Simulation summary

* MoNb2Se8W [P3m1], vanadium-for-Nb substitution (site 1 of 2), 1-in-8 replacement: r2SCAN+rVV10 lattice parameter a 3.376 angstrom, c 26.10 angstrom, mean dopant-site bond length (CN = 6) 2.534 angstrom, per-atom volume change ΔV/V0 -0.017 %
* rhombohedral CNi3, Cl-for-C substitution (Cl_C), doped with 12.5% chlorine: r2SCAN meta-GGA lattice parameter a 4.639 angstrom, c 12.81 angstrom, mean dopant-site bond length (CN = 6) 2.115 angstrom, per-atom volume change ΔV/V0 3.824 %
* Mo3S10W2 [Cm]: r2SCAN+D3(BJ) lattice parameter a 12.47 angstrom, unit cell dimension b 3.171 angstrom, c 14.22 angstrom, ρ_calc 6.039 g/cm³, mean nearest-neighbor separation 2.400 angstrom, lattice parameter β (conventional cell) 107.2 degrees
* As2In3Sb [P-3m1]: DFT (PBEsol) lattice parameter a 4.029 angstrom, c 10.33 angstrom
* Al2CuIr [Cmme], Cd-for-Al substitution (Cd_Al) (12-fold site), 1-in-24 replacement: r2SCAN meta-GGA lattice parameter a 5.083 angstrom, unit cell dimension b 8.125 angstrom, c 5.195 angstrom, mean dopant-site bond length (CN = 12) 2.748 angstrom, per-atom volume change ΔV/V0 0.931 %
* AsS2Sc3 [C2/m], P-for-As substitution (P_As), 1-in-5 replacement: r2SCAN meta-GGA lattice parameter a 6.482 angstrom, unit cell dimension b 11.22 angstrom, c 3.746 angstrom, mean dopant-site bond length (CN = 6) 2.580 angstrom, per-atom volume change ΔV/V0 -0.569 %
* NbNi2Sn [Fm-3m], Ga substituting for Sn, 1 in 8: r2SCAN meta-GGA lattice parameter a 6.125 angstrom, mean dopant-site bond length (CN = 8) 2.475 angstrom, per-atom volume change ΔV/V0 -1.145 %
* Al2NiO4 [I41/amd], Te-for-Ni substitution (Te_Ni), 1-in-4 replacement: DFT (PBEsol) lattice parameter a 5.765 angstrom, c 8.291 angstrom, mean dopant-site bond length (CN = 4) 2.130 angstrom, per-atom volume change ΔV/V0 4.772 %
* wurtzite GaP [P63mc], Ca substituting for Ga, 1 in 18: r2SCAN meta-GGA lattice parameter a 3.875 angstrom, c 6.398 angstrom, mean dopant-site bond length (CN = 4) 2.686 angstrom, per-atom volume change ΔV/V0 2.698 %
* AuCa2CuP2 [P-6m2]: DFT (PBEsol) lattice parameter a 4.118 angstrom, c 7.836 angstrom
* CoPt2Rh6 [C2/m]: r2SCAN meta-GGA lattice parameter a 11.40 angstrom, unit cell dimension b 3.827 angstrom, c 6.035 angstrom, ρ_calc 14.18 g/cm³, mean nearest-neighbor separation 2.661 angstrom, lattice parameter β (conventional cell) 108.4 degrees
* TiMoS2Se2 [Pm], I substituting for S (site 3 of 4), 25% I: r2SCAN+rVV10 lattice parameter a 5.847 angstrom, unit cell dimension b 3.379 angstrom, c 12.74 angstrom, mean dopant-site bond length (CN = 3) 2.789 angstrom, per-atom volume change ΔV/V0 4.623 %
* MgPb2SSe2 [Imm2], In-for-Pb substitution (In_Pb) (site 2 of 2), doped with 25% indium: r2SCAN meta-GGA lattice parameter a 4.056 angstrom, unit cell dimension b 5.917 angstrom, c 12.50 angstrom, mean dopant-site bond length (CN = 6) 2.947 angstrom, per-atom volume change ΔV/V0 -2.398 %
* As5Ga6Sb [P3m1]: r2SCAN meta-GGA lattice parameter a 4.062 angstrom, c 19.92 angstrom
* N8NbO4Si7 [P1], two widely spaced dopants: HSE06 hybrid DFT lattice parameter a 7.353 angstrom, unit cell dimension b 7.475 angstrom, c 9.141 angstrom, minimum Nb–Nb separation 4.906 angstrom
* BeGeTe4Tl2 [I-42m]: HSE06 hybrid DFT lattice parameter a 8.543 angstrom, c 6.661 angstrom, ρ_calc 6.838 g/cm³, mean nearest-neighbor separation 2.718 angstrom, minimum interatomic distance 2.497 angstrom
* hP12-B2W [P63/mmc], Ni-for-W substitution (Ni_W), 1-in-16 replacement: r2SCAN meta-GGA lattice parameter a 3.007 angstrom, c 13.95 angstrom, mean dopant-site bond length (CN = 10) 2.373 angstrom, per-atom volume change ΔV/V0 -0.343 %
* GeO8Zr3 [I-42m], Te-for-Ge substitution (Te_Ge), 1-in-4 replacement: HSE06 hybrid DFT lattice parameter a 5.037 angstrom, c 10.46 angstrom, mean dopant-site bond length (CN = 4) 2.036 angstrom, per-atom volume change ΔV/V0 1.597 %
* FeH2O5P [C2/c]: HSE06 hybrid DFT (remark: not the ground state) lattice parameter a 6.655 angstrom, unit cell dimension b 7.841 angstrom, c 7.441 angstrom
* 3R-CuO2Sc, Mn-for-Sc substitution (Mn_Sc), 1-in-13 replacement: r2SCAN meta-GGA lattice parameter a 3.202 angstrom, c 17.04 angstrom, mean dopant-site bond length (CN = 6) 2.064 angstrom, per-atom volume change ΔV/V0 -0.793 %
* AlCo2Ta2 [P4/mbm]: r2SCAN meta-GGA lattice parameter a 6.819 angstrom, c 3.062 angstrom
* Pb4S2Se3Sn [Cm]: r2SCAN meta-GGA lattice parameter a 7.428 angstrom, unit cell dimension b 4.288 angstrom, c 17.68 angstrom, ρ_calc 7.436 g/cm³, mean nearest-neighbor separation 3.007 angstrom, lattice parameter β (conventional cell) 98.05 degrees
* Mg4NiO5 [C2/m]: r2SCAN meta-GGA lattice parameter a 9.830 angstrom, unit cell dimension b 2.971 angstrom, c 7.259 angstrom
* Au2In [I4/mmm], Ni-for-Au substitution (Ni_Au), 1-in-18 replacement: r2SCAN meta-GGA lattice parameter a 3.690 angstrom, c 8.410 angstrom, mean dopant-site bond length (CN = 10) 2.846 angstrom, per-atom volume change ΔV/V0 -1.814 %